Compound & Symmetry & Case & Theory & Surface energy [J m⁻²] \\
\hline
monoclinic YScAlN3 & C2/m, monoclinic & (100) surface plane, film thickness 9.6 Å & PBE & 2.00 \\
antifluorite magnesium stannide & - & (111) surface plane, film thickness 7.9 Å & PET-OMat-S (machine-learned potential) & 0.43 \\